First-principles data

Crystal; Space group; Case; Functional; Remark; Harmonic average of the effective mass of holes over crystal directions [m_0]
In2AsPO6; R3m; -; r2SCAN; doubtful; 5.974
layered hexagonal MoMgN2; -; uniaxially strained by +0.5% along [11-20]; GLLB-SC; -; 0.448
calcium hexafluorotitanate; Fm-3m; biaxially strained by +2% in the (001) plane, cell otherwise fixed; PBEsol; doubtful; 5.042
C10H8N2S; P-1; -; r²SCAN+D3(BJ)-ATM; -; 3.366